We ran r²SCAN on an In atom (bonded to 5 O; to 6 O without the defect; 2.38 Å from the defect) at an O vacancy (charge +2; the missing O was bonded to 2 In and 1 Zn; nearest metals In at 2.2 Å, In at 2.4 Å, Zn at 2.6 Å, Zn at 3.7 Å and Zn at 3.7 Å) in a-InGaZnO4 (low density, 5.53 g/cc) (remark: such values missed their lab check, which had only other elements; a learned potential made the glass) and found that its ¹¹⁵In NMR quadrupolar coupling parameter C_Q is -241 MHz and its EFG asymmetry parameter η is 0.50.